HfZrO4 (Pc), Y on Zr's site next to interstitial H, polar orthorhombic phase, Hf and Zr in alternate (001) planes, charge -1, spin 1/2, about C1 symmetry, nucleus: Zr with 7 O at 2.05 to 2.25 Å, 3.53 Å from the atom with the most spin
functional: r2SCAN on HSE06 geometries
remark: hardly checked against measurements for such a metal; this charge is never the stable one; the orbital term is left out, and may be large; the isotropic part lacks core polarization; in a test radical the isotropic part was over 25% off the all-electron value
b(⁹¹Zr) (axial hf coupling, A∥ = a + 2b): 1.07 MHz

gas-phase conversion of MoF6 to Mo(CH3S)F5 via protonolysis by CH3SH with release of HF
functional: PW6B95-D3(BJ)//ωB97X-D3(BJ)
remark: the same calculation in ωB97M-V missed its lab check on activation energies
enthalpy of activation at 298 K (singlet pathway, from separated reactants): 52.9 kJ/mol

bare Ni(111) surface, ordered monolayer of the thiol C10H5F17S (R-SH → RS* + ½ H2, R = 1H,1H,2H,2H-perfluorodecyl)
functional: optB88-vdW on rev-vdW-DF2 geometries
remark: this kind of calculation missed its lab check
grafting density giving the lowest per-molecule energy (of 2.4, 2.75 and 3.21): 3.21 molecules/nm²

diamond cubic Si, complex formed by a substitutional Te atom and a substitutional Te atom, charge +2, atom: Te with 3 Si at 2.58 Å, part of the defect
functional: PBEsol ΔSCF on r2SCAN geometries
remark: such values missed their lab check, which had only other elements; one k-point can split like atoms by about 0.3 eV
Te 3d core-level shift with respect to Te_Si in the +2 charge state: -0.70 eV